First-principles data

Compound; Space group; Theory; Result; measured
K8Sb2Se; P3m1, no. 156; DFT (r2SCAN); "density 2.48 g/cm³; energy above competing phases 43 meV/atom; cohesive energy 2.03 eV/atom"; -
Na4P4SiSr2; Cc, no. 9; DFT (r2SCAN); "density 2.58 g/cm³; energy above competing phases -12 meV/atom; cohesive energy 3.20 eV/atom"; -
Hf3TiN (hafnium titanium nitride); C2/m, no. 12; DFT (r2SCAN); "density 11.26 g/cm³; energy above competing phases 90 meV/atom; cohesive energy 6.49 eV/atom; states at Fermi level 0.96 per eV per atom"; -
AsS2Sc3; Immm, no. 71; DFT (r2SCAN); "density 4.07 g/cm³; energy above competing phases 7 meV/atom; cohesive energy 5.43 eV/atom; states at Fermi level 0.46 per eV per atom"; -
Ti2Ta3B6; Cmmm; DFT (r2SCAN); "density 10.28 g/cm³; energy above competing phases 26 meV/atom; cohesive energy 7.30 eV/atom; states at Fermi level 0.18 per eV per atom"; -
CaGa2GeN4; I-42m; DFT (r2SCAN); "density 5.12 g/cm³; energy above competing phases 116 meV/atom; cohesive energy 4.44 eV/atom"; -
MnCo3Si4; R3; DFT (r2SCAN); "density 6.61 g/cm³; energy above competing phases 32 meV/atom; cohesive energy 4.93 eV/atom; states at Fermi level 0.07 per eV per atom"; -
Rb5TlSe4; Pmmn; r²SCAN+rVV10; "density 3.70 g/cm³; energy above competing phases 62 meV/atom; cohesive energy 2.80 eV/atom"; -
BrO2RaSb; Cmcm, no. 63; r²SCAN+rVV10; "density 6.58 g/cm³; energy above competing phases -56 meV/atom; cohesive energy 4.52 eV/atom"; -
AlHSe2; Pca21, no. 29; DFT (r2SCAN); "density 3.37 g/cm³; energy above competing phases 15 meV/atom; cohesive energy 3.37 eV/atom"; -
CoCrO4; Cmcm; r²SCAN+U; "density 4.07 g/cm³; energy above competing phases -36 meV/atom"; CoCrO4 (phase not stated): density = 4 g/cm³ (298 K)
intermetallic LiSr2Cu2; Cmmm, no. 65; DFT (r2SCAN); "density 3.64 g/cm³; energy above competing phases 43 meV/atom; cohesive energy 2.61 eV/atom; states at Fermi level 0.55 per eV per atom"; -
B11 TiAu; P4/nmm; DFT (r2SCAN); "density 12.08 g/cm³; energy above competing phases 6 meV/atom; cohesive energy 4.52 eV/atom; states at Fermi level 0.51 per eV per atom"; -
Ni3Cu2Ga; P4/mmm; DFT (r2SCAN); "density 9.24 g/cm³; energy above competing phases 45 meV/atom; cohesive energy 4.24 eV/atom; states at Fermi level 0.57 per eV per atom"; -
Na3Ag3Sb2 (sodium silver antimonide); R-3m, no. 166; r²SCAN+rVV10; "density 5.22 g/cm³; energy above competing phases 19 meV/atom; cohesive energy 2.61 eV/atom"; -
NbCrGe (niobium chromium germanide); P-62m, no. 189; DFT (r2SCAN); "density 7.75 g/cm³; energy above competing phases 13 meV/atom; cohesive energy 4.90 eV/atom; states at Fermi level 0.76 per eV per atom"; -